DFT results

CuGaSiTe4 (No. 23) by HSE06 => calculated minimum direct energy gap 1.02 eV, calculated band gap in the presence of spin-orbit coupling 0.78 eV, density 4.99 g cm⁻³, formation energy with respect to competing phases 103 meV/atom; vs measured: CuGaSiTe4 (tetragonal): density 5.25 g/cm³ (calculated from X-ray cell)